| crystal | symmetry | system | method | remark | ²⁹Si HFC A_xx (principal value of smallest magnitude) [MHz] | middle principal silicon-29 HFC value by magnitude [MHz] | ²⁹Si A-tensor eigenvalue of greatest magnitude [MHz] |
|---|---|---|---|---|---|---|---|
| zinc blende GeSi | - | technetium dopant on a silicon site, an ordered alloy, charge 0, spin 1/2, about D2d symmetry, nucleus: Si with 4 Ge at 2.40 to 2.41 Å, 3.93 Å from the atom with the most spin, mean of 4 alike | HSE06 hybrid DFT | the isotropic part lacks core polarization | -22.3 | -22.4 | -29.2 |
| beta-Si3N4 | P63/m | Mg on Si's site next to P on Si's site, charge +1, spin 1, about C1 symmetry, nucleus: Si with 4 N at 1.71 to 1.74 Å, 1.74 Å from the atom with the most spin | HSE06 hybrid DFT | the isotropic part lacks core polarization | 13.7 | 13.8 | 14.3 |
| 4H-carborundum | - | chlorine dopant on a carbon site paired with an aluminum dopant on a silicon site, 4H polytype, charge +1, spin 1/2, on the hexagonal site of C and the hexagonal site of Si, about Cs symmetry, nucleus: Si with 4 C at 1.89 to 1.91 Å and 1 Si at 2.64 Å, 2.64 Å from the atom with the most spin | HSE06 hybrid DFT | rough, as it's sensitive to the k-mesh; the isotropic part lacks core polarization | 1.24 | 1.28 | -2.81 |
| HfSiO4 | I41/amd | Y on Hf's site, charge 0, spin 1/2, about C1 symmetry, nucleus: Si with 4 O at 1.61 to 1.66 Å, 2.91 Å from the atom with the most spin | HSE06 hybrid DFT | the defect's images may have set the spin's place; the isotropic part lacks core polarization | 11.7 | 13.2 | 13.5 |
| alpha-Al2O3 | R-3c | C on O's site next to Si on Al's site, charge +1, spin 1, about C1 symmetry, nucleus: Si with 5 O at 1.78 to 1.92 Å and 1 C at 1.83 Å, part of the defect, 1.83 Å from the atom with the most spin | HSE06 hybrid DFT | the isotropic part lacks core polarization | 34.0 | 35.3 | 36.5 |
| alpha-quartz SiO2 | P3221 | Zr on Si's site next to interstitial O, charge -1, spin 1/2, about C1 symmetry, nucleus: Si with 5 O at 1.66 to 1.79 Å, 1.79 Å from the atom with the most spin | HSE06 hybrid DFT | the isotropic part lacks core polarization | 39.8 | 43.1 | 44.2 |
| aluminium nitride (AlN) | - | silicon dopant on an aluminum site paired with a calcium dopant on an aluminum site, charge +1, spin 1/2, about C1 symmetry, nucleus: Si with 4 N at 1.72 to 1.79 Å, part of the defect, 5.26 Å from the atom with the most spin | HSE06 hybrid DFT | the isotropic part lacks core polarization | 0.11 | 0.13 | -0.21 |
| zirconium(IV) silicate (ZrSiO₄) | No. 141 | oxygen vacancy defect paired with a lanthanum dopant on a zirconium site, charge -2, spin 1/2, about Cs symmetry, nucleus: Si with 3 O at 1.69 to 1.72 Å, 3.03 Å from the atom with the most spin | HSE06 hybrid DFT | the isotropic part lacks core polarization | -109 | -118 | -141 |
| h-boron nitride | No. 194 | silicon dopant on a boron site paired with a beryllium dopant on a boron site, at the measured lattice, charge +1, spin 1/2, about C1 symmetry, nucleus: Si with 4 N at 1.63 to 1.99 Å, part of the defect, 4.06 Å from the atom with the most spin | HSE06 hybrid DFT | the isotropic part lacks core polarization | 1.41 | 1.90 | 2.13 |
| elemental silicon (Si) | - | gallium on a lattice site paired with gold on a lattice site, charge 0, spin 1, about C3v symmetry, nucleus: Si with 4 Si at 2.36 to 2.37 Å, 5.82 Å from the atom with the most spin, mean of 3 alike | HSE06 hybrid DFT | the ground state is unsure; the isotropic part lacks core polarization | -4.23 | -4.38 | -8.62 |
| Si2N2O | Cmc21 | B on Si's site next to N on O's site, charge -1, spin 1/2, about C1 symmetry, nucleus: Si with 1 O at 1.63 Å and 3 N at 1.70 to 1.75 Å, 3.93 Å from the atom with the most spin | HSE06 hybrid DFT | the isotropic part lacks core polarization | -6.55 | -6.79 | -9.38 |